{"compound": "Nb₅V", "space_group": "C2/m", "system": "Mo-on-Nb substitution (site 3 of 3), 1 in 20", "method": "r²SCAN", "remark": "doubtful: it includes the strain energy of another functional's geometry", "substitution energy [eV]": -0.29}